monoclinic Cd2P3I (#15), (001) slab, 3.7 Å thick film | r²SCAN | surface energy: 0.42 J/m²
orthorhombic ordered Ge0.5Si0.5O2 (#65), (010) slab, 6.2 Å thick film | PBE | surface energy: 0.65 J/m²